Computed values

4H-SiC, (B_Si–Cl_C) defect complex, 4H polytype, charge -1, spin 1/2, on the hexagonal site of C and the quasi-cubic site of Si, about C1 symmetry, nucleus: C with 4 Si at 1.83 to 1.90 Å, 1.83 Å from the atom with the most spin
functional: r²SCAN on HSE06 geometries
Voronoi spin population of the atom: 0.031 electrons

HfZrO4 (space group Pc), (La_Hf–Vac_O) defect complex, polar orthorhombic phase, Hf and Zr in alternate (001) planes, charge 0, spin 1/2, on the O site with 2 Hf and 1 Zr at a mean 2.11 Å, about C1 symmetry, nucleus: O with 1 Hf at 2.10 Å, 2 Zr at 2.13 to 2.26 Å and 1 La at 2.49 Å, 5.95 Å from the atom with the most spin
functional: r²SCAN on HSE06 geometries
Voronoi spin population of the atom: 0.009 electrons

Ge, Hg_Ge center, at the measured lattice, charge -1, spin 1/2, about Cs symmetry, nucleus: Ge with 3 Ge at 2.42 to 2.43 Å and 1 Hg at 2.50 Å, 4.13 Å from the atom with the most spin
functional: r²SCAN on HSE06 geometries
remark: probably depends on the cell's size; sensitive to the k-mesh
Voronoi spin population of the atom: 0.003 electrons

Si, (Sn_Si–Te_Si) defect complex, charge +1, spin 1/2, about C3v symmetry, nucleus: Te with 3 Si at 2.62 to 2.63 Å and 1 Sn at 2.83 Å, part of the defect, 2.62 Å from the atom with the most spin
functional: DD-PBE0 on HSE06 geometries
remark: probably depends on the cell's size
Voronoi spin population of the atom: 0.021 electrons

monoclinic HfO2 (space group P21/c), (Al_Hf–Cu_i) defect complex, charge -1, spin 1/2, about C1 symmetry, nucleus: Hf with 7 O at 2.04 to 2.27 Å, 4.53 Å from the atom with the most spin
functional: r²SCAN on HSE06 geometries
remark: this charge is never the stable one
Voronoi spin population of the atom: 0.017 electrons

bixbyite In2O3 (space group Ia-3), (Sn_In–Zn_In) defect complex, charge +1, spin 1/2, on the In site with 6 O at a mean 2.19 Å and the In site with 6 O at a mean 2.19 Å, about C1 symmetry, nucleus: Sn with 6 O at 2.06 to 2.14 Å, part of the defect, 5.67 Å from the atom with the most spin
functional: DFT-HSE06
remark: a lower, rearranged state exists
Voronoi spin population of the atom: 0.000 electrons

GaAs, (C_As–Ga_As) defect complex, charge 0, spin 1/2, about Cs symmetry, nucleus: Ga with 3 As at 2.41 to 2.48 Å and 1 Ga at 2.52 Å, 2.52 Å from the atom with the most spin, mean of 2 alike
functional: r²SCAN on HSE06 geometries
remark: probably depends on the cell's size
Voronoi spin population of the atom: 0.122 electrons

GaP, Pt_Ga center, charge -2, spin 1/2, about Cs symmetry, nucleus: P with 4 Ga at 2.36 to 2.38 Å, 6.03 Å from the atom with the most spin
functional: r²SCAN on HSE06 geometries
Voronoi spin population of the atom: 0.016 electrons